Calculated properties

Crystal  Space group  System  Method  Remark  Result
hydroxylated α-Al₂O₃(0001) slab bearing 15.3 bridging OH per square nanometer of surface  -  band of the bend of OH bonded to two Al (the lower in wavenumber of 2 such; 2 modes per cell) at the reacting site before the step O-H* + Hf(OMe)4 → O-Hf(OMe)3* + MeOH, 1.4 nm² cell  PBEsol  such values missed their lab check in r2SCAN+rVV10; less sure, as it couples to atoms that were held  intensity-weighted band center in the harmonic approximation 761 cm-1
(OH + H)/Ge(100)-(2×1) with one pair on every dimer and all pairs oriented alike along the row  -  band of the rock of CH3 bonded to Si (the highest in wavenumber of 3 such; 3 modes per cell) at the reacting site after the step O-H* + SiMe3(NMe2) → O-SiMe3* + HNMe2, 1.3 nm² cell  PBEsol  the product may have lower forms  intensity-weighted band center in the harmonic approximation 827 cm-1
2H-tungsten disulphide  P6₃/mmc, #194  H at an interstitial site, 2H polytype, at the measured lattice, charge +1, D3h symmetry, local vibrational mode: the 2nd highest of 3  r²SCAN  -  ν_harm 744 cm-1; wavenumber ν̃ in the harmonic approximation for ²H on the defect's H site 542 cm-1
hydroxylated monoclinic ZrO₂(1̄11) slab carrying 2.3 terminal OH groups, 2.3 bridging OH groups and 2.3 H₂O molecules per square nanometer  -  band of the bend of OH bonded to two Zr (the lower in wavenumber of 2 such; 3 modes per cell), 1.3 nm² cell  rev-vdW-DF2  such values missed their lab check in r2SCAN+rVV10  intensity-weighted band center in the harmonic approximation 757 cm-1
beta-trisilicon tetranitride  -  C replacing Si paired with O replacing N, charge -1, C1 symmetry, local vibrational mode: the 2nd highest of 2, mainly a stretch of Si-C, in a phonon gap  r²SCAN  its lab check passed, but had no case like this; may lie within the host's longitudinal optical band  ν_harm 758 cm-1; harmonic vibrational wavenumber after ¹²C → ¹³C isotopic substitution of the defect's C 753 cm-1
Si(001)-(2×1) slab with the remaining surface sites passivated by hydrogen  -  band of the rock of SiH3 bonded to Ge (2 modes per cell) at the reacting site after the step SiH3CH3(g) → SiH3* + CH3* (at the two atoms of one dimer (bare Ge and bare Ge)), 2.4 nm² cell  PBEsol  the product may have lower forms  intensity-weighted band center in the harmonic approximation 476 cm-1
hydroxylated α-cristobalite SiO₂(101) (single silanols, 4.9 OH/nm²)  -  band of the antisymmetric deformation of CH3 bonded to Ga (4 modes per cell) at the reacting site after the step O-H* + GaMe3 → O-GaMe2* + CH4, 1.6 nm² cell  rev-vdW-DF2  such values missed their lab check in r2SCAN+rVV10; the product may have lower forms  intensity-weighted band center in the harmonic approximation 1406 cm-1
zinc-blende SiGe  F-43m  interstitial H next to interstitial O, an ordered alloy, charge +1, C1 symmetry, local vibrational mode: the 5th highest of 5 found about its light atoms, in a phonon gap  r²SCAN  its lab check passed, but had no case like this; further local modes may be missing  ν_harm 263 cm-1; wavenumber ν̃ in the harmonic approximation for ²H on the defect's H site 260 cm-1; ω_harm (¹⁶O→¹⁸O at defect O) 257 cm-1
bare monoclinic HfO2(-111)  -  gain peak (mostly the rock of CH3 bonded to N; the highest in wavenumber of 3 such) in the infrared difference spectrum (after less before, reacting groups only, field normal to the surface, 20 cm-1 line width) of the step SiMe3(NMe2) → SiMe3* + NMe2*, 1.3 nm² cell  r2SCAN+rVV10  such values missed their lab check in r2SCAN+rVV10; the product may have lower forms  ν̃_harm 1205 cm-1
gaseous InH2F⁺  -  doublet, rearranged, cation of: fluorodihydridoindium  ωB97X-D3(BJ)  -  ω_1 (harmonic, 6 modes in ascending order) 155 cm-1; ω_2 (harmonic, 6 modes in ascending order) 192 cm-1; ω_3 (harmonic, 6 modes in ascending order) 231 cm-1; ω_4 (harmonic, 6 modes in ascending order) 247 cm-1; ω_5 (harmonic, 6 modes in ascending order) 1363 cm-1; ω_6 (harmonic, 6 modes in ascending order) 3983 cm-1
gaseous NiFCl⁺  -  quartet, cation of: chlorofluoronickel  ωB97X-D3(BJ)  a ground state's spin is unsure  ω_1 (harmonic, 4 modes in ascending order) 35 cm-1; ω_2 (harmonic, 4 modes in ascending order) 122 cm-1; ω_3 (harmonic, 4 modes in ascending order) 246 cm-1; ω_4 (harmonic, 4 modes in ascending order) 801 cm-1
zincite (zinc(II) oxide)  -  Mg replacing Zn, charge 0, C3v symmetry, local vibrational mode: the highest of 2, 2-fold degenerate, in a phonon gap  PBEsol at r2SCAN's lattice  its lab check passed, but had no case like this  ν_harm 303 cm-1